At the DFT-r2SCAN level, Fe5Co (P-3m1) shows an interband ε2 (0.5 eV) of 31, an interband ε2 (0.75 eV) of 30, an interband ε2 (1 eV) of 22, an interband ε2 (1.25 eV) of 22, an interband ε2 (1.5 eV) of 22 and an interband ε2 (2 eV) of 20.
According to DFT-r2SCAN, Ba3Au2Al3 (Cmcm) has an interband ε2 (0.5 eV) of 60, an interband ε2 (0.75 eV) of 40, an interband ε2 (1 eV) of 28, an interband ε2 (1.25 eV) of 19, an interband ε2 (1.5 eV) of 14 and an interband ε2 (2 eV) of 10.
At the DFT-r2SCAN level, Sc5SeS5 (C2/m) shows an interband ε2 (3 eV) of 1.3 and an interband ε2 (5 eV) of 6.7.
According to DFT-r2SCAN, Sr4CuTi3O12 (Im-3m) has an interband ε2 (0.5 eV) of 7.9, an interband ε2 (0.75 eV) of 5.4, an interband ε2 (1 eV) of 5.1, an interband ε2 (1.25 eV) of 4.6, an interband ε2 (1.5 eV) of 3.2 and an interband ε2 (2 eV) of 3.6.
At the DFT-r2SCAN level, Ca3AgAu6Ge4 (Imm2) shows an interband ε2 (3 eV) of 15 and an interband ε2 (5 eV) of 5.0.
At the DFT-r2SCAN level, TiCoRhSn (F-43m) shows an interband ε2 (0.5 eV) of 0.04, an interband ε2 (0.75 eV) of 1.1, an interband ε2 (1 eV) of 21, an interband ε2 (1.25 eV) of 22, an interband ε2 (1.5 eV) of 13 and an interband ε2 (2 eV) of 21.
According to DFT-r2SCAN, BaAlSn3 (I4mm) has an interband ε2 (0.5 eV) of 39, an interband ε2 (0.75 eV) of 11, an interband ε2 (1 eV) of 9.4, an interband ε2 (1.25 eV) of 13, an interband ε2 (1.5 eV) of 20 and an interband ε2 (2 eV) of 22.
According to DFT-r2SCAN, Mn3Fe2 (R-3m) has an interband ε2 (3 eV) of 13 and an interband ε2 (5 eV) of 6.6.